DFT (PBEsol) run on HgZnSe2 [P-4m2], neutral Hg-on-Se antisite, 32-atom cell finished: theoretical HOMO-LUMO gap = 0.161 eV
DFT (PBEsol) run on Ca2Pt7GaSi3 [I-4m2], La substituting for Ca, 1 in 4 finished: substitution energy = -0.49 eV
BLYP run on K3CrH6 [Fm-3m, No. 225], (1 1 0) slab, film thickness 8.9 Å finished: magnetic moment = 0.30 μ_B/atom
GFN1-xTB (tight binding) run on In7P4As3 [Cm, No. 8] finished: B0 = 61 GPa
DFT (PBEsol) run on SrPtAlGaSi [C2, No. 5] finished: volume per atom = 19.5 Å^3/atom
DFT (PBEsol) run on Cs2GeCl4Br2 [I4/mmm], (101) surface, 11.9 Å film finished: valence band maximum below the vacuum level = 6.20 eV
DFT (PBEsol) run on In3GaTe4, two-dimensional crystal (remark: doubtful) finished: valence band maximum below the vacuum level = 5.48 eV
DFT (PBEsol) run on CrNi14Cu [P4/mmm, No. 123], neutral nickel vacancy (site 2 of 5), vs. pure elements, 32 atoms/cell finished: formation energy E_f = 1.49 eV
hybrid DFT (HSE06) run on Sr4Hf4O11 [Pmm2, No. 25] finished: theoretical Eg = 1.12 eV
DFT (r2SCAN) run on Ga3Al5P8 [Amm2, No. 38] finished: theoretical width of the largest electronic gap close to EF = 1.893 eV, theoretical HOMO-LUMO gap = 1.893 eV
r2SCAN+SOC run on Ba4As [R-3m, No. 166], substitutional rubidium impurity at the barium site (12-fold site), 1 of 28 replaced finished: density of states within about 0.4 eV of the Fermi energy = 1.024 states/eV per atom
SCAN run on Pb2SnSSe2 [Imm2], (100) surface, 8.4 Å film finished: electron affinity χ = 3.49 eV